Computed values

1. Si [Fd$\bar{3}$m, No. 227], interstitial Zr at the perfect 60° dislocation, Burgers vector 1/2⟨110⟩, line along ⟨110⟩, glide plane (111), core structure: glide set, with a 5/7 ring and its core atoms paired along the line, one defect per 15.4 Å of line: HSE06 on r2SCAN geometries (remark: the same calculation in r2SCAN missed its lab check) defect–dislocation binding energy at E$_F$ = E$_V$ + 0.23 eV, positive for attraction 1.42 eV, defect–dislocation binding energy at E$_F$ = E$_V$ + 0.73 eV, positive for attraction 1.56 eV
2. grain boundary diffusion of Ta in bcc Mo along the Σ3(111)[1$\bar{1}$0] symmetric tilt boundary: r2SCAN meta-GGA (remark: this method missed its lab check) segregation energy relative to the most stable site in bulk Mo (negative = favourable) 0.03 eV
3. 5-fold site on the FeF$_3$(01$\bar{1}$2) surface, top Fe atom (originally bonded to 5 F) carrying 2 Cl (the surface has 2 F fewer), surface unit cell of 1.33 nm²: r2SCAN+rVV10 (remark: a state may be metastable) q$_{Bader}$(Fe) 1.97 e, total Bader charge of the ligands -1.05 e, outward displacement Δz of the iron atom 0.18 angstrom, minimum bond length of the Fe atom to the surface 1.89 angstrom, remaining surface coordination of the Fe atom, ligands excluded 4
4. gas-phase dissociative electron attachment e⁻ + Co(MeCp)(chd) → Co(chd)⁻ + MeCp, chd: 1,3-cyclohexadiene: B2GP-PLYP-D3(BJ)//ωB97X-D3(BJ) (remark: not checked against measurements; the double hybrid and the other functionals disagree; a ground state's spin is unsure) 0 K thermochemical limit for the reaction 5.29 eV
5. reaction Ru(CH2CHCHCH2)(PhEt)* → Ru(CH2CHCHCH)(PhEt)* + H* on Ru(0001) precovered with 0.6 PhEt per nm², 1.59 nm² cell, PhEt: ethylbenzene: rev-vdW-DF2 (remark: this method missed its lab check on clean surfaces' barriers; a bond is so stretched that an adsorbate may be little more than its pieces) activation energy from the adsorbed reactant 0.21 eV
6. one Ca atom on free-standing monolayer 1H-TaS2 with O in place of one S of the upper face, at the transition state for passing through: rev-vdW-DF2 z coordinate relative to the sheet's mid-plane 0.02 angstrom, atoms-in-molecules (AIM) charge on Ca 1.36 e, Hirshfeld moment on Ca 0.00 Bohr magnetons, net magnetic moment (spin) 0.0 Bohr magnetons, nearest-neighbour Ca–O distance 2.19 angstrom, nearest-neighbour Ca–S distance 2.59 angstrom
7. β-Ga$_2$O$_3$ [C2/m, No. 12], Re-for-Ga substitution ($\mathrm{Re_{Ga}}$), charge +1, spin 3/2, on the Ga site with 6 O at a mean 2.00 Å, about Cs symmetry, nucleus: Ga with 4 O at 1.83 to 1.86 Å, 3.39 Å from the atom with the most spin, mean of 2 alike: DD-PBE0 on HSE06 geometries C$_Q$(⁶⁹Ga) 16.8 MHz, Voronoi spin population of the atom 0.006 electrons
8. rutile TiO2 [P42/mnm], Fe on Ti's site, net spin 4 μB at charge 0 and 5 μB at charge -1: HSE06 hybrid DFT (remark: depends on the cell's size; such barriers missed their lab check, and real ones can be far lower) classical activation energy for electron capture at charge 0, from the CC diagram 0.36 eV
9. SiI$_3$OCH$_3$ adsorbed on Si-terminated NbSi$_2$(10$\bar{1}$2) precovered with 11.7 O per nm², 1.53 nm² surface supercell: optB88-vdW//rev-vdW-DF2 (remark: the same calculation in rev-vdW-DF2 missed its lab check on clean surfaces; the surface itself rearranges; the layer has a lower arrangement that the search missed; may include a further rebuilding of the surface; it binds differently on the clean surface) coverage-induced change in adsorption energy from the clean surface (positive if weaker) -0.13 eV
10. the aqueous reaction HCl + W(O)2(OH)(NHW(O)2(OH)) → W(O)2(OH)(NH2) + W(O)2Cl(OH), undissociated molecules at 1 mol/L in pure water, no explicit solvent: PBE0-D3(BJ)/SMD//B3LYP-D4 (remark: checked against only a few measurements) Δ$_r$G(25 °C) -57.9 kJ mol⁻¹
11. sublimation 1/2 Li2(C11H26N3)2(s) → LiC11H26N3(g) (C11H26N3 has SMILES CN(C)CCN(C)CC[N-]C(C)(C)C), type: molecular crystal, space group: P21/c, Z (primitive): 4, model: ordered (actual crystal disordered): rev-vdW-DF2 (remark: this method missed its lab check on differences between like compounds; this functional's sublimation energies depend on the pseudopotentials) magnitude of the static lattice energy (vibrations neglected) 137.1 kJ mol⁻¹, Δ$_{sub}$H at 298 K (approximated by static Δ$_{sub}$E − 2RT) 132.1 kJ mol⁻¹
12. reactant complex of the gas-phase abstraction Rh(EtCp)(CO)2 + NH2 → Rh(cyclo[C(CH2CH2)CHCHCHCH])(CO)2 + NH3, spin multiplicity 2: r2SCAN-D4//ωB97X-D3(BJ) (remark: not checked against measurements) enthalpy change from the free reactants at 298 K -17.9 kJ mol⁻¹
13. one Re atom on free-standing monolayer 1H-MoSe2 with a vacancy of one Mo and all its six Se neighbours: RPBE on r2SCAN+rVV10 geometries (remark: not checked against measurements; the empty opening is metastable; a trap on the path costs more to leave; leaving the opening costs more) E$_b$ for penetration through the sheet, from the landing site 0.76 eV
14. [Pt(NH$_3$)(OH)$_4$(H$_2$O)](aq) + NH$_3$(aq) = [Pt(NH$_3$)$_2$(OH)$_4$](aq) + H$_2$O: ωB97M-V/C-PCM//B3LYP-D4 with no outer waters (remark: not checked against measurements, and ωB97M-V/SMD's mean absolute error on binding constants is 9.3 log units) log10 equilibrium constant (25 °C) 12.0
15. single Pd adatom on monolayer h-BN: r2SCAN+rVV10 minimum adatom–B distance at the TS of the lowest-barrier hop 2.18 angstrom, z$_{TS}$ − z$_{top}$(clean) for the lowest-barrier hop 2.18 angstrom, Bader charge at the transition state of the lowest-barrier hop 0.06 e, unsigned Hirshfeld spin moment of the adatom in the transition state for the easiest hop 0.00 Bohr magnetons
16. rock-salt PbSe [Fm-3m], Au on Pb's site: r2SCAN+rVV10 with HSE06 band edges (remark: this method missed its lab check) upper limit of the stable charge-state range 0.00 e, minimum stable charge q$_{min}$ -1 e
17. α-cristobalite SiO2(101) with 4.9 single silanols per nm², band of the O-H stretch of weakly hydrogen-bonded OH bonded to Si (the lower in wavenumber of 2 such; 2 modes per cell) at the reacting site before the step O-H* + Mo(NtBu)2(NMe2)2 → O-Mo(NtBu)2(NMe2)* + HNMe2, 1.6 nm² cell: rev-vdW-DF2 mean length of the bonds involved in the stretch 0.981 angstrom
18. Ti2AlC [P63/mmc], Ca migration by the vacancy mechanism, on Al's site, paired with a vacancy of Al: PBEsol on r2SCAN geometries (remark: the same calculation in r2SCAN missed its lab check; a structure wasn't relaxed in its final electronic state) diffusion activation energy at constant vacancy concentration 0.80 eV
19. θ-TaN [P-6m2], Sn migration by the vacancy mechanism, path: the lowest for long-range travel, on Ta's site, paired with a vacancy of Ta: RPBE (remark: a rival form or path lies close; not checked against measurements) ΔV$_m$ (> 0 if the migration barrier rises under compression) 3.0 Å³, slope of migration energy vs. tensile biaxial strain in the (001) plane -132 meV/%, lower limit over orientations of the slope of hopping barrier versus tensile strain, uniaxial loading along [100] -113 meV/%, (∂E$_m$/∂ε)_max over orientations, uniaxial stress along [100], tension positive 61 meV/%
20. Si$_{0.5}$Ge$_{0.5}$(100)-(2×1):Cl (one Cl per dimer atom), etch step (*Ge)2SiCl2 + H(g) → (*Ge)SiHCl2 + *Ge• (H• breaking the Si-Ge back bond, from the Si side; once the site has reacted with 1 Cl2), initial-state bond distances from one Si at the site: 2.03 and 2.09 Å to Cl, 2.37 and 2.43 Å to Ge, with the 2.43 Å bond breaking, surface cell of 1.22 nm²: r2SCAN+rVV10 (remark: includes the strain of a crowded layer; its k-points omit Γ, so the gap may be too wide; one random arrangement of the alloy) energy of the highest occupied state of the initial slab, referenced to vacuum -6.29 eV, E$_{LUMO}$ − E$_{vac}$ of the slab before reaction -4.82 eV
21. CuCl(110), reaction Cu* + Cl* + 2 PEt3(g) → Cu vacancy + CuCl(PEt3)2(g) at a top Cu atom (originally bonded to 3 Cl), surface unit cell of 1.60 nm²: r2SCAN+rVV10 (remark: not checked against measurements; the whole slab distorted, so it may not be the real surface) overall reaction energy per atom removed -0.74 eV
22. Si dangling bond back-bonded to two N and one O near the Si$_4$O$_5$N$_2$/Si(001) interface, 1.9 Å into the amorphous Si4O5N2 from interface 1, total charge 0, reaction: Si• + H2S → Si-SH + H: r2SCAN meta-GGA (remark: one path at one site in one model; not checked against measurements) forward activation energy 0.60 eV, E$_{TS}$ − E$_{FS}$ 0.04 eV, ΔE = E$_{final}$ − E$_{initial}$ 0.57 eV
23. a-InZnO (In:Zn = 5:1), O atom (bonded to 4 In; 2.86 Å from the defect) at an O vacancy (charge +2; the missing O was bonded to 2 In and 1 Zn; nearest metals Zn at 2.3 Å, In at 2.5 Å, In at 2.9 Å, Zn at 3.2 Å and In at 3.2 Å): r2SCAN meta-GGA (remark: such values missed their lab check; a learned potential made the glass) ¹⁷O quadrupolar coupling constant C_Q 4.20 MHz, electric field gradient asymmetry parameter 0.43
24. cubic Y2O3 [Ia-3], Zr on Y's site next to Zr on Y's site, charge 0, on the Y site with 6 O at 2.25 to 2.33 Å, atom: Zr with 6 O at 2.10 to 2.72 Å, part of the defect: HSE06 ΔSCF on r2SCAN geometries (remark: such values missed their lab check, which had only other elements) Zr 3d core-level shift with respect to Zr_Y in the +1 charge state -1.74 eV